Computed values

compound & method & distance to the nearest Rh atom (at the easiest hop's saddle) [Å] & height above the clean surface's outermost atom (at the easiest hop's saddle) [Å] & Bader charge (at the easiest hop's saddle) [e] & magnitude of its Hirshfeld spin moment (at the easiest hop's saddle) [μB] \\
\hline
Ni monomer on Rh(110) & PBEsol & 2.31 & 1.04 & 0.14 & 0.35 \\